{"compound": "fluorinated m-ZrO2(-111) with 18.0 F/nm²", "system": "reaction Zr* + 4 F* + CH3CN(g) → Zr vacancy + ZrF4(CH3CN)(g) at a top Zr atom (originally bonded to 6 F; already out on the surface, 6.4 Å from its lattice site), in a rebuilt form of the surface, 1.33 nm² cell", "method": "rev-vdW-DF2//r2SCAN+rVV10", "remark": "not checked against measurements; the surface has many rebuilt forms, and lower ones may exist; the surface is metastable, as it has a lower form", "total reaction energy per atom removed [eV]": 1.30}
{"compound": "solid ZrF4", "space_group": "C2/c", "system": "etch reaction ZrF4(s) + 4 HNMe2(g) → Zr(NMe2)4(g) + 4 HF(g)", "method": "ωB97M-V//r2SCAN+rVV10", "remark": "only r2SCAN+rVV10 has a lab check's verdict", "total reaction energy per atom removed [eV]": 7.55}
{"compound": "solid AgCl", "space_group": "Fm-3m", "system": "etch reaction AgCl(s) + PMe3(g) → AgCl(PMe3)(g)", "method": "ωB97M-V//r2SCAN+rVV10", "remark": "only r2SCAN+rVV10 has a lab check's verdict", "total reaction energy per atom removed [eV]": 0.56}
{"compound": "non-crystalline HfOF2", "system": "reaction Hf* + 4 F* + C2H6(g) → Hf vacancy + HfF3(C2H5)(g) + HF(g) at a top Hf atom (originally bonded to 6 F), 1.39 nm² cell", "method": "r2SCAN+rVV10", "remark": "this method missed its lab check on which materials etch; one site of one small amorphous model", "total reaction energy per atom removed [eV]": 5.30}
{"compound": "solid ZnCl2", "space_group": "Pna21", "system": "etch reaction ZnCl2(s) + HI(g) → ZnClI(g) + HCl(g)", "method": "r2SCAN+rVV10", "total reaction energy per atom removed [eV]": 1.35}
{"compound": "clean CuO(111)", "system": "reaction Cu* + 2 HCl(g) + NH3(g) → Cu vacancy holding 2 H + CuCl2(NH3)(g) at a top Cu atom (originally bonded to 3 O), 1.39 nm² cell", "method": "rev-vdW-DF2//r2SCAN+rVV10", "remark": "not checked against measurements; another spin state is close in energy; its electronic state is in doubt; r2SCAN+rVV10 distorts this crystal's cell", "total reaction energy per atom removed [eV]": -1.32}
{"compound": "ZrF4(-111) in the β phase", "system": "reaction Zr* + 4 F* + 2 HI(g) → Zr vacancy + ZrF2I2(g) + 2 HF(g) at a top Zr atom (originally bonded to 6 F), 1.80 nm² cell", "method": "RPBE//r2SCAN+rVV10", "remark": "r2SCAN+rVV10 missed its lab check on which materials etch", "total reaction energy per atom removed [eV]": 1.24}
{"compound": "solid CaF2", "space_group": "Fm-3m", "system": "etch reaction CaF2(s) + HNMe2(g) → CaF(NMe2)(g) + HF(g)", "method": "r2SCAN+rVV10", "total reaction energy per atom removed [eV]": 6.27}
{"compound": "solid InF3", "space_group": "R-3c", "system": "etch reaction InF3(s) + 3 Htfac(g) → In(tfac)3(g) + 3 HF(g) (tfac = trifluoroacetylacetonate)", "method": "RPBE//r2SCAN+rVV10", "remark": "only r2SCAN+rVV10 has a lab check's verdict", "total reaction energy per atom removed [eV]": 1.30}
{"compound": "solid GaF3", "space_group": "R-3c", "system": "etch reaction GaF3(s) + 2 H2(g) → GaH2F(g) + 2 HF(g)", "method": "HSE06-D3(BJ)//r2SCAN+rVV10", "remark": "only r2SCAN+rVV10 has a lab check's verdict", "total reaction energy per atom removed [eV]": 3.30}
{"compound": "CuCl2(001)", "system": "reaction Cu* + 2 Cl* + 2 CH3SH(g) → Cu vacancy + Cu(SCH3)2(g) + 2 HCl(g) at a top Cu atom (originally bonded to 4 Cl), 1.67 nm² cell", "method": "RPBE//r2SCAN+rVV10", "remark": "r2SCAN+rVV10 missed its lab check on which materials etch; a lower magnetic state may exist; its electronic state is in doubt", "total reaction energy per atom removed [eV]": 1.24}
{"compound": "bulk CdF2", "space_group": "Fm-3m", "system": "etch reaction CdF2(s) + 2 HBr(g) → CdBr2(g) + 2 HF(g)", "method": "r2SCAN+rVV10", "total reaction energy per atom removed [eV]": 1.15}
{"compound": "chlorinated monoclinic HfO2(-111), with 9.2 Cl per nm²", "system": "reaction Hf* + 4 Cl* + NH3(g) → Hf vacancy + HfCl3(NH2)(g) + HCl(g) at a top Hf atom (originally bonded to 4 O and 3 Cl), 1.31 nm² cell", "method": "RPBE//r2SCAN+rVV10", "remark": "r2SCAN+rVV10 missed its lab check on which materials etch; includes the strain of a crowded layer; may include a rearrangement of the surface", "total reaction energy per atom removed [eV]": -1.54}
{"compound": "α-AlF3(01-12) at its sixfold site", "system": "reaction Al* + 3 F* + 2 CH3COOH(g) → Al vacancy + AlF(CH3COO)2(g) + 2 HF(g) at a top Al atom (originally bonded to 6 F), 1.92 nm² cell", "method": "ωB97M-V//r2SCAN+rVV10", "remark": "r2SCAN+rVV10 missed its lab check on which materials etch", "total reaction energy per atom removed [eV]": 5.10}
{"compound": "SnF4(001)", "system": "reaction Sn* + 4 F* + 4 Zn(C2H5)2(g) → Sn vacancy + Sn(C2H5)4(g) + 4 ZnF(C2H5)(g) at a top Sn atom (originally bonded to 6 F), 1.65 nm² cell", "method": "rev-vdW-DF2//r2SCAN+rVV10", "remark": "r2SCAN+rVV10 missed its lab check on which materials etch", "total reaction energy per atom removed [eV]": 1.35}
{"compound": "clean α-Al2O3(0001) surface", "system": "reaction Al* + 3 HCl(g) + 2 NMe3(g) → Al vacancy holding 3 H + AlCl3(NMe3)2(g) at a top Al atom (originally bonded to 3 O), 1.37 nm² cell", "method": "HSE06-D3(BJ)//r2SCAN+rVV10", "remark": "not checked against measurements", "total reaction energy per atom removed [eV]": -3.82}